| formula | system | method | remark | E_a for permeation from F₂(g) per atom [eV] |
|---|---|---|---|---|
| one fluorine atom introduced into the amorphous W₄N structure | averaged over supercells, no ZPE correction | r²SCAN | not checked against measurements; an unconverged hop may be higher; a cell of the glass isn't fully settled; the settled glass's own saddles weren't calculated, which makes the barrier unsure; for H in metallic glasses such barriers are mostly above the measured ones; a learned potential made the glass | 0.09 |